DFT results

| crystal | case | theory | remark | ⁷¹Ga quadrupole coupling constant (C_Q) [MHz] |
|---|---|---|---|---|
| a-InGaZnO4 obtained at a quenching rate of 3 K ps⁻¹ | Ga atom (bonded to 4 O; 2.85 Å from the defect) at interstitial H (charge -1; as H on metal; nearest metals Ga at 1.6 Å, Zn at 2.0 Å, Ga at 2.7 Å, Ga at 2.8 Å and Zn at 3.0 Å) | HSE06 on r2SCAN geometries | such values missed their lab check; a learned potential made the glass; usually not the lowest form at this charge | 25.5 |